With DFT-r2SCAN, we obtain for SrPdAuGa2 [P4/nmm, no. 129] a plasma frequency of 4.77 eV, a v_F,rms of 6.66 ×10⁵ m/s, a bulk resistivity × electron mean free path of 14.9 ×10⁻¹⁶ Ω m², a ħω_p,min of 3.28 eV, an ω_p,max of 5.37 eV and a best-axis ρλ of 11.8 ×10⁻¹⁶ Ω m².

Calculations on TiRhZnAl [F-43m] with DFT-r2SCAN yield an atomic volume of 14 Å3/atom.

Calculations on TiAuZn2 [F-43m] with DFT-r2SCAN yield a CIE 1976 lightness of 72, an a* (CIELAB colour) of 3, a b* of 7 and a chroma in the CIE L*a*b* colour space of 8.

With r2SCAN+rVV10, we obtain for Y4GeTe3 [I4/mmm, no. 139] a DOS at E_F with SOC of 0.37 per eV per atom.